| Formula | Symmetry | Case | Theory | Remark | Formation energy per atom [eV per atom] |
|---|---|---|---|---|---|
| monoclinic Li2CaI4 | C2/m | - | PBEsol | - | -1.55 |
| Ti3MnCo4 | Im-3m | - | r²SCAN | - | -0.41 |
| BaCuSn | C2/m | - | SevenNet-0 (machine-learned potential) | doubtful: it relaxed to a cell whose proportions differ from the given one's by over 8% | -0.47 |
| trigonal CaScCu2Ga2 | P-3m1 | - | vdW-DF | doubtful: it includes the strain energy of another functional's geometry | -0.44 |
| monoclinic W2O3I4 | C2/m | - | TM | doubtful: it includes the strain energy of another functional's geometry | -1.17 |
| monoclinic RhCu5 | C2/m | - | PET-OMat-S (machine-learned potential) | - | 0.02 |
| monoclinic SrPb3Zr4Se12 | Pm | - | SevenNet-l3i5 (machine-learned potential) | - | -1.15 |
| tetragonal RuRh2Pd | P4/mmm | - | MACE-MPA-0 (machine-learned potential) | - | 0.02 |
| Ta3WMo2 | P4/mmm | - | PBEsol | - | -0.16 |
| rhombohedral Sc2BiTe | R-3m | - | r²SCAN | - | -1.08 |
| tetragonal Hf2Zr2PtAu3 | I4mm | - | r2SCAN+SOC | - | -0.69 |
| TaVMnOs | I4/mmm | - | MACE-MPA-0 (machine-learned potential) | - | -0.25 |
| tetragonal KTl2TaSe4 | I-42m | - | mBEEF | doubtful: it includes the strain energy of another functional's geometry | -0.83 |
| tetragonal Ca2AsH | P4/nmm | - | PBEsol | - | -1.00 |
| monoclinic As4SeS3Br4 | Cm | - | BEEF-vdW | - | -0.38 |
| cubic Sc4P3N | Pm-3m | - | HSE06 | doubtful: it includes the strain energy of another functional's geometry | -1.51 |
| monoclinic MnV2S6 | C2/m | - | rVV10 | - | -0.87 |
| monoclinic NbSn3S8 | P2/m | freestanding sheet, 1 layer | PET-MAD-S 1.6 (machine-learned potential) | doubtful: it includes the strain energy of another functional's geometry | -0.64 |
| orthorhombic WIrO4 | Cmmm | - | r²SCAN | - | -1.53 |
| orthorhombic NbWB | Cmcm | - | PBEsol | - | -0.55 |
| tetragonal BaMgBi2 | P4/nmm | - | PBEsol | - | -0.68 |
| orthorhombic Ti4In | Immm | - | r2SCAN+SOC | doubtful: it includes the strain energy of another functional's geometry | -0.11 |
| monoclinic Lu2Sc2HfN4 | Cm | - | PBEsol | - | -1.78 |
| orthorhombic CrPd5Ru3 | Imm2 | - | MACE-MPA-0 (machine-learned potential) | - | 0.15 |